DFT results

At the PET-OMat-S (machine-learned potential) level, Cr$_5$NiTe$_8$ (P2/m) (remark: without LO-TO splitting) shows a highest optical phonon frequency at Γ of 216 1/cm.
At the HSE06 level, InAl2C (P63/mmc) (remark: doubtful: it includes the strain energy of another functional's geometry) shows a ΔE$_f$ of 0.0 eV atom⁻¹.
According to vdW-DF3-opt1, BeCd$_4$S$_5$ (I$\bar{4}$) ((001) biaxial strain, ε = +0.75%) has a calculated smallest valence-to-conduction band gap at the same k-point of 1.379 eV.
According to rev-vdW-DF2, K2TiN2 (P-3m1) (+2.4% biaxial strain in the (0001) plane) has an electronic DOS in a window of about ±0.2 eV centered on the Fermi energy of 0.482 states/eV per atom, an E$_{strained}$ − E$_{unstrained}$ of 11.33 meV per atom and an average of the two in-plane principal stresses (tension taken as positive) of 3.896 GPa.
At the PET-OMAD-S (machine-learned potential) level, Cd$_7$Se$_5$Te$_2$ (R3m) (remark: without LO-TO splitting) shows a highest optical phonon frequency at Γ of 193 1/cm.
According to HSE06+D3, C$_4$H$_6$N$_6$S$_3$ (C2/c) has a volume of 12 Å³/atom.
According to LDA, ordered Mo$_{0.75}$W$_{0.25}$Te$_2$ (Imm2) (-2.4% [100] uniaxial strain, lateral dimensions fixed) (remark: doubtful) has a m$_h$* (harmonic average over directions) of 0.634 m0.
At the PBEsol level, Ba$_2$Lu$_2$O$_5$ (P4/mmm) (pressurized to 20 GPa) shows a Hill shear modulus of 53.32 GPa, a Young's modulus (Voigt–Reuss–Hill average) of 145.3 GPa, a c$_{11}$ of 309.0 GPa, a c$_{12}$ of 218.8 GPa and a c$_{13}$ of 121.2 GPa.